Calculated properties

Q: What does DD-RSH-CAM give for Ba on Y's site in rhombohedral YOF (space group R-3m) (remark: this method missed its lab check)?
A: The highest stable charge is 3 e and the lowest stable charge is -1 e.

Q: What does r2SCAN+rVV10 with HSE06 band edges give for Ge on Sb's site in BiSbTe3 (space group P2/m) (an ordered alloy) (remark: this method missed its lab check)?
A: The highest stable charge is 0.00 e and the lowest stable charge is -1 e.